tetragonal Co$_2$WSi$_2$ (I4/mmm) | r²SCAN | heat of formation -0.07 eV per atom